Calculated properties

| formula | system | theory | remark | E(+3/+1) − E<sub>V</sub>, with E<sub>V</sub> of amorphous HfO<sub>2</sub> [eV] |
|---|---|---|---|---|
| an O vacancy with added H near the interface of amorphous HfO2 on amorphous SiO2 | 0.3 Å into the amorphous HfO2 from interface 1 | HISS | one site in one model; the passivant doesn't stay bonded at the defect; includes a wider rearrangement of the stack; the same calculation in HSE06 missed its lab check | 2.99 |